Computed values

tetragonal HfO$_{2}$(001)/MgTiO$_{3}$(10$\bar{1}$4) interface, lattice match 3 by r2SCAN+rVV10 => work of separation (WoS) 1.77 J/m^2, shortest interatomic distance across the interface 1.90 angstrom, interfacial dipole 0.290 eV
ZrC/GaAs(110) Schottky junction by r2SCAN with HSE06 band edges (remark: this method failed a lab check: a barrier's change between two contacts on one III–V crystal; this method failed a lab check: a barrier's change between two nitrides or other such compounds on Si or Ge) => φ$_{Bn}$ 0.424 eV, φ$_{Bp}$ 0.801 eV
GaAs/In$_{0.75}$Ga$_{0.25}$As$_{0.1875}$P$_{0.8125}$ on GaAs(001) by HSE06+SOC => conduction band offset of the second layer with respect to the first layer -0.140 eV, valence band offset of the first layer with respect to the second layer 0.213 eV, computed band gap E$_{g}$ of the first layer 1.30 eV, computed band gap E$_{g}$ of the second layer 1.38 eV
PbTe(110)/CuGaS$_{2}$(110) interface by r2SCAN+rVV10 => work of separation (WoS) 0.367 J/m^2, shortest interatomic distance across the interface 2.63 angstrom, interfacial dipole -0.754 eV